{"formula": "Hf2ZrTiN4", "sg": "R3m", "case": "+0.5% strain applied along the [11-20] axis", "xc": "GGA-PBEsol", "density of states within about 0.2 eV of the Fermi level [states/eV per atom]": 0.315, "energy relative to the unstrained cell [meV/atom]": 0.311, "uniaxial stress, positive in tension [GPa]": 1.908}